Calculated properties

Compound & Space group & System & Theory & Remark & Result \\
\hline
Co$_4$La$_2$Ge$_3$P & P4mm & potassium on the lanthanum site (next to 8 Co, 6 Ge, 4 La and 4 P), 1 out of 6 & DFT-PBEsol & - & density of states within about 0.4 eV of the Fermi level 0.756 states/eV per atom; spin polarisation near the Fermi level 9.21 %; net spin moment of the cell 3.51 μB; largest spin moment on one atom 0.526 μB \\
Hg$_3$AgPd$_3$ & C2/m & - & DFT-PBEsol & - & volume 17.1 Å³/atom \\
Ir2Si & Pnma & Al substituting for Si, 1 in 8 & r2SCAN+SOC & - & density of states within about 0.4 eV of the Fermi level 0.442 states/eV per atom \\
Bi$_2$Pd$_4$Ca & P4$_2$/mnm & hafnium on the calcium site, 1 out of 4 & DFT-PBEsol & - & density of states within about 0.4 eV of the Fermi level 0.513 states/eV per atom \\
pyrite-type SnO$_2$ & Pa$\bar{3}$ & phosphorus on the tin site, 1 out of 8 & SCAN+rVV10 & - & substitution energy 2.25 eV \\
RhSc$_6$As$_2$ & P31m & titanium on the scandium site (12-fold site), 1 out of 18 & r2SCAN+SOC & - & density of states within about 0.4 eV of the Fermi level 1.020 states/eV per atom \\
PtLa$_2$Si$_2$ & C2/m & neutral hydrogen at an interstitial site, 30-atom host supercell & DFT-PBEsol & doubtful: the average over energy may be far from the value at the Fermi level itself, and can even change the other way & density of states within about 0.4 eV of the Fermi level 0.597 states/eV per atom \\
Co$_2$MnSe$_6$ & C2/m & ultrathin sheet, 1L & hybrid DFT (HSE06) & - & work function 6.11 eV \\
(10$\bar{1}$0)-oriented AlFe$_3$Y$_2$ surface & P6$_3$/mmc & d$_{slab}$ = 13.4 Å & hybrid DFT (HSE06) & - & calculated band gap 0.00 eV \\
Pt$_4$CaSi$_2$ & P4$_2$/mnm & neutral vacancy on the platinum sublattice, 28-atom host supercell & hybrid DFT (HSE06) & - & density of states within about 0.4 eV of the Fermi level 0.294 states/eV per atom \\
Sn$_6$Ge$_9$Si & Cm & neutral vacancy on the tin sublattice (site 1 of 6), 32-atom host supercell & DFT (r2SCAN) & - & density of states within about 0.4 eV of the Fermi level 0.191 states/eV per atom \\
(10$\bar{1}$0)-oriented TiZrGe surface & P$\bar{6}$2m & d$_{slab}$ = 12.2 Å & DFT-PBEsol & - & surface energy 2.39 J/m2 \\
(11$\bar{2}$0)-oriented CrRbSe$_2$ surface & R3m & d$_{slab}$ = 7.6 Å & DFT (r2SCAN) & - & surface energy 0.45 J/m2 \\
Ca$_2$SCl$_2$ & R$\bar{3}$m & - & PBEsol+D3(BJ) & - & mean electron effective mass 0.84 m_e \\
Nb2MnSi2 & P4/mbm & (100) surface, 6.3 Å film & r2SCAN+rVV10 & not the ground state & net magnetic moment 0.42 μB/atom \\
(100)-oriented Ni$_3$Mn surface & I4/mmm & d$_{slab}$ = 7.0 Å & DFT-PBEsol & not the ground state & work function 4.71 eV \\
ZnCd$_2$MgO$_4$ & C2/m & mercury on the cadmium site, 1 out of 8 & DFT (LDA) & - & calculated gap between filled and empty levels 0.168 eV \\
Ga$_3$In$_2$PSb$_4$ & R3m & - & PET-OMat-S (machine-learned potential) & - & lowest optical phonon at the zone centre (negative if imaginary) 26.15 cm⁻¹ \\
Ru$_3$HfC & Pm$\bar{3}$m & neutral vacancy on the ruthenium sublattice, 40-site supercell, all Δμ = 0 relative to the elemental phases & hybrid DFT (HSE06) & doubtful: it includes the strain energy of another functional's geometry & formation energy 2.35 eV \\
GaKPo$_2$ & I4/mcm & - & DFT-PBEsol & without LO-TO splitting & highest zone-center phonon frequency 195 cm-1 \\
AgZnGa & - & (11-20) film, about 9 Å thick & hybrid DFT (HSE06) & - & calculated band gap 0.00 eV \\
(11$\bar{2}$0)-oriented AlZnAsSe surface & R3m & d$_{slab}$ = 4.0 Å & hybrid DFT (HSE06) & - & calculated smallest direct gap 3.357 eV \\
Mo$_2$SeS$_3$ & Pm & ultrathin sheet, 1L & HSE06+D3 & doubtful & electron affinity 4.15 eV \\
WMoC & Pca21 & (100) surface, 9.0 Å film & DFT-PBEsol & - & surface energy 3.45 J/m2 \\